PBEsol predicts that the (001) surface plane of orthorhombic AgAsS in Pnma, #62 (film thickness 11.8 Å) has a specific surface energy of 0.81 J/m^2.